With DFT-r2SCAN, we obtain for HfCdZnO$_{4}$ (space group Amm2, No. 38) (remark: doubtful: the cell and its end members may not have kept one structure) an excess enthalpy over a mechanical mixture of Cmmm Zn$_{2}$HfO$_{4}$ and Cmmm Cd$_{2}$HfO$_{4}$ of 38.95 meV atom⁻¹.